Relaxed structures from a DFT study of the gas-phase ligand exchange CoCp2 + Al(CH3)3 → Co(CH3)Cp + Al(CH3)2Cp

They can include metastable forms and fragments. Learned potentials proposed many of the starting structures.

A free molecule (6 C, 1 Co and 8 H atoms, quartet), relaxed in ωB97X-D3(BJ):
15
pbc="F F F"
Co -0.404 -0.684 0.072
C -1.887 -1.316 -1.072
H -2.144 -0.607 -1.875
H -2.799 -1.485 -0.472
H -1.628 -2.279 -1.549
C 0.556 1.358 -0.422
H 0.236 1.987 -1.253
C 1.542 0.338 -0.482
H 2.125 0.061 -1.361
C 1.627 -0.272 0.804
H 2.311 -1.07 1.091
C 0.684 0.377 1.658
H 0.52 0.162 2.714
C 0.023 1.382 0.894
H -0.761 2.048 1.254

The reactants' complex (1 Al, 13 C, 1 Co and 19 H atoms, doublet), relaxed in ωB97X-D3(BJ):
34
pbc="F F F"
Co 0.533 -0.724 -1.61
C 0.233 -2.243 -2.995
H -0.005 -3.273 -2.727
C 1.534 -1.722 -3.221
H 2.474 -2.261 -3.114
C 1.385 -0.33 -3.463
H 2.195 0.382 -3.621
C -0.021 -0.021 -3.529
H -0.448 0.964 -3.716
C -0.731 -1.2 -3.239
H -1.813 -1.303 -3.159
C -0.338 -1.114 0.237
H -1.153 -1.818 0.404
C 1.057 -1.411 0.326
H 1.486 -2.385 0.555
C 1.774 -0.229 0.034
H 2.857 -0.124 -0.001
C 0.827 0.807 -0.234
H 1.065 1.838 -0.495
C -0.491 0.291 -0.006
H -1.425 0.798 -0.246
Al -0.765 1.034 2.294
C -0.812 2.962 1.878
H 0.177 3.365 1.596
H -1.517 3.21 1.065
H -1.145 3.534 2.763
C 0.804 0.331 3.246
H 0.868 -0.77 3.231
H 0.739 0.631 4.309
H 1.761 0.726 2.864
C -2.502 0.146 2.586
H -2.961 0.506 3.524
H -3.232 0.353 1.784
H -2.413 -0.951 2.68

An intermediate (1 Al, 13 C, 1 Co and 19 H atoms, doublet), relaxed in ωB97X-D3(BJ):
34
pbc="F F F"
Co 1.008 0.512 -0.155
C 2.662 0.041 -1.345
H 2.613 -0.03 -2.431
C 2.418 -1.044 -0.427
H 2.137 -2.059 -0.7
C 2.555 -0.543 0.878
H 2.401 -1.099 1.801
C 2.847 0.86 0.775
H 2.977 1.541 1.617
C 2.99 1.198 -0.599
H 3.21 2.186 -1
C -0.244 0.946 1.618
H 0.414 0.545 2.389
C -0.067 2.16 0.907
H 0.799 2.818 0.973
C -1.311 2.497 0.288
H -1.478 3.358 -0.362
C -2.247 1.528 0.618
H -3.284 1.494 0.278
C -1.612 0.516 1.411
H -2.135 -0.175 2.081
Al -1.209 -0.957 -0.085
C -0.357 -2.526 0.754
H 0.417 -2.312 1.506
H 0.091 -3.201 0.003
H -1.148 -3.114 1.255
C -2.918 -1.473 -0.923
H -3.576 -1.961 -0.182
H -2.757 -2.214 -1.728
H -3.488 -0.637 -1.364
C -0.348 0.189 -1.664
H 0.209 1.062 -2.049
H -0.175 -0.632 -2.378
H -1.393 0.527 -1.757
